Calculated properties

1. RhLi in P-6m2, No. 187: r2SCAN E_f -0.17 eV/atom
2. cubic spinel trigermanium tetranitride: r2SCAN+rVV10 E_f -0.15 eV/atom; vs observed: Ge3N4 (phase not stated): formation enthalpy = -15.1 kcal/mol (298 K)
3. NiTbSi2 in Cmcm, No. 63: r2SCAN E_f -0.89 eV/atom
4. Hf2InTe4 in R3m, No. 160: r2SCAN+rVV10 E_f -0.77 eV/atom